tetragonal BaTiO3 [P4mm], -0.75% biaxial strain in the (100) plane
functional: DFT-PBEsol
length of lattice vector c: 4.022 Å
ρ_calc: 6.163 g/cm³
mean NN distance: 2.084 Å
shortest Ti–X distance (X in the first shell): 1.847 Å
d_max from Ti to its first coordination shell: 2.175 Å
ε_⊥ (normal to the (100) plane): 0.513 %
measured: unstrained BaTiO3 (P4mm): density 5.9 g/cm³; unstrained BaTiO3 (tetragonal, P4mm): a = 3.994, c = 4.022 Å (polycrystal, X-ray diffraction)

rhombohedral Ru₂N [R-3m]
functional: DFT (r2SCAN)
unit-cell parameter a: 2.755 Å
length of lattice vector c: 15.12 Å
ρ_calc: 10.84 g/cm³
mean NN distance: 2.122 Å
shortest Ru–X distance (X in the first shell): 2.122 Å
d_max from Ru to its first coordination shell: 2.122 Å